Crystal & Case & Theory & Remark & Result \\
\hline
tetragonal (P42/nmc) ZrO2 with La on 6.25% of the cation sites and V on 6.25% of the cation sites & stress-free, one quasi-random Zr28La2V2O64 cell & HSE06 & the same calculation in r2SCAN+rVV10 missed its lab check; the tetragonal cell is distorted, and is tetragonal only on average & mean static permittivity (at fixed strain) 40.2; lowest principal static permittivity (at fixed strain) 25.3; middle principal static permittivity (at fixed strain) 45.2; highest principal static permittivity (at fixed strain) 50.0 \\
near-interface Si dangling-bond defect (two Ge neighbors, one O neighbor) in HfO₂/SiO₂/strained Si₀.₇₅Ge₀.₂₅(001) (lattice-matched in plane to Si) & 0.4 Å into the Si0.75Ge0.25 from interface 4, the lower (001) face of Si0.75Ge0.25 against SiO2, total charge 0, reaction: Si-H + HF → Si-F + H2 & HISS & one path at one site in one model; an end point may not be fully relaxed; the products have a lower arrangement; not checked against measurements & reverse barrier 2.76 eV \\
m-ZrO₂(010) with TiN(001) top and bottom electrodes & Zr atom (bonded to 6 O at 1.99 to 2.35 Å and 1 N at 2.62 Å; 2.7 Å into the monoclinic ZrO2(010) from the electrode's outer plane) in a stack & r2SCAN ΔSCF & atoms' shifts narrowly missed their lab check; one small model of the interface; the stack has a lower, rebuilt form; the stack's own moments are left out; a final state screened by an electron from the metal, up to 1 eV under the poorly screened one; the oxide's binding energies are probably too high & difference of the Zr 3d binding energy from that of gaseous ZrF4 (the solid's counted from the Fermi level, and the gas's from the vacuum level) -8.89 eV \\
hydroxyl-terminated α-Al₂O₃(0001), 15.3 bridging OH per nm² & reaction O-H* + O-AlMe2* → (O)2AlMe* + CH4 (later ligand exchange; following O-H* + AlMe3 → O-AlMe2* + CH4; the grafted Al is bonded to one O and one OH of the surface), lateral cell area of 1.37 nm² & rev-vdW-DF2//r2SCAN+rVV10 & not checked against measurements & reaction energy (to the separated products) -1.07 eV; reaction energy (to the adsorbed products, before desorption) -1.23 eV; desorption energy of the gaseous product 0.16 eV \\
bare Ru(0001) surface & surface Ru atom (bonded to 9 Ru, and to N of the adsorbate; level with the adsorbate-free surface's top heavy atom; one of 2 alike) beside the adsorbed product of the step Ta(NMe2)5 → Ta(NMe2)4* + NMe2*, adsorbed at an areal density of 0.99/nm² & r2SCAN+rVV10 & the product may have lower forms & shortest bond length Ru-Ru 2.59 Å; longest bond length Ru-Ru 2.76 Å; bond length Ru-N (to the adsorbate) 2.16 Å \\
H-covered Si(001)-(2×1) with rebonded SB step edges, apart from the reacting sites & reaction SiHCl3(g) → SiCl3* + H* (dissociative adsorption) at the two atoms of the upper terrace's last dimer (bare Si and bare Si), lateral cell area of 4.73 nm² & r2SCAN+rVV10 & not checked against measurements & adsorption energy before reaction (negative if bound) -0.34 eV; reaction energy (from the separated reactants to the product) -2.44 eV \\
bare W(110) surface & O atom (in CO; bonded to C) of reacted Mo(CO)6 (split into C5MoO5 (on W) and CO (on W)), adsorbed at an areal density of 0.88/nm² & RPBE ΔSCF on r2SCAN+rVV10 geometries & its lab check passed, but had no case like this; other products may be lower & core-level O 1s binding energy (from the Fermi level, calibrated to one measured line) 530.96 eV \\
gas-phase reaction ZrCpI3 → ZrCpI2 + I & - & ωB97M(2)//PBE0-D3(BJ) & not checked against measurements & bond dissociation enthalpy at 298 K 316.5 kJ/mol \\